First-principles data

compound & functional & remark & result \\
\hline
P3112 V6C5(0001) on P42/nmc ZrO2(001) & r²SCAN+rVV10 & - & minimum distance across the interface d$_{min}$ 1.98 angstrom; interface dipole barrier 1.27 eV \\
largely disordered BeTi on top of a-HfSiO$_{4}$, with 4.5 interfacial O atoms per nm² & r2SCAN & a learned potential made the glass & metal work function after separation from the dielectric 3.676 eV \\
AuZn(100) (Pm-3m) grown on ZnSnO$_{3}$(11-20) (R3c) & r²SCAN+rVV10 & - & minimum distance across the interface d$_{min}$ 1.92 angstrom; interface dipole barrier -1.10 eV \\
YCuS$_{2}$(100) (Pnma) with a La$_{2}$O$_{2}$S(01-11) (P-3m1) overlayer & r²SCAN+rVV10 with HSE06 band edges & - & valence band offset (La$_{2}$O$_{2}$S relative to YCuS$_{2}$) -1.25 eV; conduction band offset (La$_{2}$O$_{2}$S relative to YCuS$_{2}$) 0.18 eV \\